Calculated properties

2H-WTe₂, T/K = 300 by r²SCAN+rVV10 -> heat-carrier mean free path (median) 120 nm, median group speed of heat-conducting phonon modes 2.1 km s⁻¹, median phonon scattering time for heat-carrying modes 47 ps
Mg₂VWO₆ in P1, No. 1 by r²SCAN+U and HSE06 -> ε_inf 5.18, ε_ionic 12.8, index of refraction (n) 2.28, birefringence Δn 0.271, R (below E_g) 0.152, electronic polarisability 14.6 Å³ per formula unit
Au₂TeS in Cm, No. 8, T/K = 600 by r²SCAN+rVV10 -> phononic part of the thermal conductivity 2.2 W/(m K), phonon thermal conductivity of the isotopically pure crystal 2.2 W/(m K), phonon thermal conductivity for a grain size of 100 nm 1.8 W/(m K), thermal diffusivity of the lattice 1.3 mm²/s, isochoric volumetric heat capacity 1.69 MJ/(m³ K), heat-capacity-weighted relative anharmonic linewidth (% of phonon frequency) 2.7
FrAuSiS₃ in C2/m, No. 12, T/K = 300 by r²SCAN+rVV10 -> κ_L along a 0.64 W/(m K), lattice thermal conductivity along [010] 0.68 W/(m K), κ_L along c 1.0 W/(m K)